- Y2GeS in I41/amd, tetragonal: r²SCAN interband part of Im ε(ω) at a photon energy of 3 eV 8.6, interband part of Im ε(ω) at a photon energy of 5 eV 7.6
- LiRuF6 in R-3, rhombohedral: r²SCAN largest sphere-integrated spin magnetic moment 1.62 μ_B
- Sc4CoZn3 in P4/mmm, tetragonal: r²SCAN scandium 3d occupation number per atom 2.1, occupied Sc 3d band center relative to the Fermi level -1.61 eV, cobalt 3d occupation number per atom 7.8, occupied Co 3d band center relative to the Fermi level -1.99 eV, zinc 3d occupation number per atom 9.9, occupied Zn 3d band center relative to the Fermi level -7.22 eV
- Ca2Mn2O7 in P-1: r2SCAN+U energy offset ΔE to the next same-spin valence band 0.20 eV
- C28H26N4O10S2 in P-1, triclinic: HSE06 calculated minimum direct band gap 2.63 eV, calculated band gap with SOC 2.63 eV
- La4Rh3Ga16 in P4/mmm: r²SCAN formation energy -0.7 eV per atom
- Cu3(SeO3)2F2 in C2/m, monoclinic: r2SCAN+U+rVV10 calculated minimum direct band gap 2.27 eV
- Zr2Co2Ir2ZnAl in P-4m2, tetragonal: r²SCAN volume per atom 15 A^3/atom
- Ca3La2Ir3O14 in C2/m, monoclinic: r²SCAN incompressibility 152 GPa
- C9H11ClCu2O10 in Cmcm, orthorhombic: r2SCAN+rVV10 300 K effective density of valence-band states NV 8e+20 cm⁻³, energy offset ΔE to the next same-spin valence band 0.00 eV
- FeTiO3 in Cmcm, orthorhombic: r2SCAN+U electric field gradient (EFG) Vzz at iron nuclei 16.2 ×10²¹ V/m², Fe-site field-gradient asymmetry parameter 0.15, electric field gradient (EFG) Vzz at titanium nuclei -0.96 ×10²¹ V/m², Ti-site field-gradient asymmetry parameter 0.85, absolute value of eQV_zz/h at the titanium nucleus 5.75 MHz, highest-frequency Ti NQR line 1.14 MHz
- RbLiScBr5 in C2/c, monoclinic: HSE06 calculated minimum direct band gap 4.29 eV, calculated band gap with SOC 4.21 eV